Computed values

Calculations on gaseous InH3(NMe3) (name: trihydrido(trimethylamine)indium) with ωB97X-D3(BJ) yield a zero-point energy of 3.866 eV.
Calculations on gaseous SnCl2(C2H4) (name: dichloro(ethylene)tin) with ωB97X-D3(BJ) yield a zero-point energy of 1.512 eV.
Calculations on gaseous CoH (name: cobalt monohydride) with ωB97X-D3(BJ) yield a zero-point energy of 0.109 eV and a harmonic wavenumber of 1759 cm-1.
Calculations on gaseous SiO2⁻ (doublet, anion of: silicon dioxide) with ωB97X-D3(BJ) yield a zero-point energy of 0.157 eV.
With ωB97X-D3(BJ), we obtain for gaseous Rh(chd)⁻ (triplet, anion of: (1,3-cyclohexadiene)rhodium) a zero-point energy of 3.336 eV.
With ωB97X-D3(BJ), we obtain for gaseous PtF6 (name: platinum hexafluoride) a zero-point energy of 0.400 eV, a lowest harmonic wavenumber of 178 cm-1 and a highest harmonic wavenumber of 743 cm-1.
Calculations on gaseous Hf(NMe2)2(OMe)⁺ (singlet, cation of: bis(dimethylamido)(methoxo)hafnium) with ωB97X-D3(BJ) yield a zero-point energy of 5.637 eV.
Calculations on gaseous W(CO)5(OH2) (name: aquapentacarbonyltungsten) with ωB97X-D3(BJ) yield a zero-point energy of 1.795 eV.
With ωB97X-D3(BJ), we obtain for gaseous Sb(SH)⁻ (doublet, anion of: (sulfanyl)antimony) a zero-point energy of 0.230 eV.
With ωB97X-D3(BJ), we obtain for gaseous VMe3⁺ (quartet, rearranged, cation of: trimethylvanadium) a zero-point energy of 3.004 eV.
With ωB97X-D3(BJ), we obtain for gaseous BCl(NH3) (name: amminechloroboron) a zero-point energy of 1.127 eV, a lowest harmonic wavenumber of 70 cm-1 and a highest harmonic wavenumber of 3588 cm-1.
Calculations on gaseous SiFI3⁺ (doublet, cation of: fluorotriiodosilane) with ωB97X-D3(BJ) yield a zero-point energy of 0.171 eV, a lowest harmonic wavenumber of 66 cm-1 and a highest harmonic wavenumber of 972 cm-1.
With ωB97X-D3(BJ), we obtain for gaseous ZrCl3(SMe) (name: trichloro(methanethiolato)zirconium) a zero-point energy of 1.178 eV.
With ωB97X-D3(BJ), we obtain for gaseous Au(N2)⁻ (singlet, anion of: (dinitrogen)gold) a zero-point energy of 0.161 eV.
With ωB97X-D3(BJ), we obtain for gaseous GaFBr⁺ (singlet, cation of: bromofluorogallium) a zero-point energy of 0.091 eV.
Calculations on gaseous V(OMe)⁺ (quartet, cation of: methoxovanadium) with ωB97X-D3(BJ) yield a zero-point energy of 1.120 eV, a lowest harmonic wavenumber of 62 cm-1 and a highest harmonic wavenumber of 3179 cm-1.
Calculations on gaseous Fe(allyl)2 (name: bis(allyl)iron) with ωB97X-D3(BJ) yield a zero-point energy of 3.844 eV.
With ωB97X-D3(BJ), we obtain for gaseous CoCl2(OMe2)⁺ (quintet, cation of: dichloro(dimethyl ether)cobalt) a zero-point energy of 2.320 eV.
Calculations on gaseous RhCl4 (name: rhodium tetrachloride) with ωB97X-D3(BJ) yield a zero-point energy of 0.134 eV, a lowest harmonic wavenumber of 74 cm-1 and a highest harmonic wavenumber of 439 cm-1.
Calculations on gaseous CHF2CF2CHF2 (name: 1,1,2,2,3,3-hexafluoropropane) with ωB97X-D3(BJ) yield a zero-point energy of 1.606 eV.
Calculations on gaseous WO2H2⁺ (doublet, cation of: dihydridodioxotungsten) with ωB97X-D3(BJ) yield a zero-point energy of 0.549 eV, a lowest harmonic wavenumber of 230 cm-1 and a highest harmonic wavenumber of 2120 cm-1.
Calculations on gaseous NS⁻ (triplet, anion of: nitrogen monosulfide) with ωB97X-D3(BJ) yield a zero-point energy of 0.061 eV and a harmonic wavenumber of 986 cm-1.
With ωB97X-D3(BJ), we obtain for gaseous imidazole⁺ (doublet, cation of: imidazole) a zero-point energy of 1.931 eV.
With ωB97X-D3(BJ), we obtain for gaseous [(GaH3)2]⁺ (doublet, in loosely held pieces, cation of: gallium trihydride dimer) a zero-point energy of 1.091 eV, a lowest harmonic wavenumber of 112 cm-1 and a highest harmonic wavenumber of 4222 cm-1.
Calculations on gaseous PdCl2(PMe3) (name: dichloro(trimethylphosphine)palladium) with ωB97X-D3(BJ) yield a zero-point energy of 3.237 eV.
Calculations on gaseous TiPhCl3⁺ (doublet, cation of: trichloro(phenyl)titanium) with ωB97X-D3(BJ) yield a zero-point energy of 2.547 eV.
With ωB97X-D3(BJ), we obtain for gaseous TaO(NH2)⁺ (doublet, cation of: amidooxotantalum) a zero-point energy of 0.788 eV, a lowest harmonic wavenumber of 278 cm-1 and a highest harmonic wavenumber of 3616 cm-1.
With ωB97X-D3(BJ), we obtain for gaseous InCl2⁺ (singlet, cation of: indium dichloride) a zero-point energy of 0.069 eV.
Calculations on gaseous TiCl⁺ (triplet, cation of: titanium monochloride) with ωB97X-D3(BJ) yield a zero-point energy of 0.031 eV and a harmonic wavenumber of 495 cm-1.
Calculations on gaseous Nb(OMe)2 (name: dimethoxoniobium) with ωB97X-D3(BJ) yield a zero-point energy of 2.266 eV.
Calculations on gaseous HfCl4(NHMe2)⁺ (doublet, in loosely held pieces, cation of: tetrachloro(dimethylamine)hafnium) with ωB97X-D3(BJ) yield a zero-point energy of 2.626 eV.
Calculations on gaseous GeH(OH)⁻ (doublet, anion of: hydrido(hydroxo)germanium) with ωB97X-D3(BJ) yield a zero-point energy of 0.493 eV.